DFT results

Compound	Functional	Valence-band edge of Ag2GeS3 above that of Nb2O5 [eV]	Conduction-band edge of Ag2GeS3 above that of Nb2O5 [eV]
Cmc21 Ag2GeS3(100) on C2/c Nb2O5(001)	r²SCAN+rVV10 with HSE06 band edges	2.75	0.261